Computed values

Crystal  Symmetry  Theory  Result  measured
CuSiO3·H2O  R-3  r2SCAN+D4  formation energy per atom -1.72 eV atom⁻¹  formation enthalpy = -324.8 kcal/mol for CuSiO3(H2O) (dioptase)
B1 LiF  -  r2SCAN+D3  elastic tensor component C$_{33}$ 152 GPa; elastic tensor component C$_{44}$ 69.4 GPa; elastic tensor component C$_{66}$ 69.4 GPa  C44 = 63.5 GPa (293 K)